crystal & symmetry & case & theory & remark & result \\
\hline
SnPbCa2O6 & P2_1/c & - & DFT-LDA & doubtful: it includes the strain energy of another functional's geometry & formation energy -2.4 eV/atom \\
BaCuO2 & P3121 & neutral O interstitial, 36-atom cell, from the pure elements & r2SCAN+D3(BJ)-ATM & doubtful: it includes the strain energy of another functional's geometry & E_f -1.8 eV \\
Fe4Co3 & R-3m & - & MACE-MPA-0 (machine-learned potential) & - & G_VRH 100.1 GPa; Hill-averaged Young's modulus 258.7 GPa; c11 370.3 GPa; c12 146.0 GPa; c13 113.4 GPa; c33 386.4 GPa \\
NiPd2Ge4(10-11) slab & R-3m & 9.9 Å film & HISS & - & work function Φ 4.7 eV \\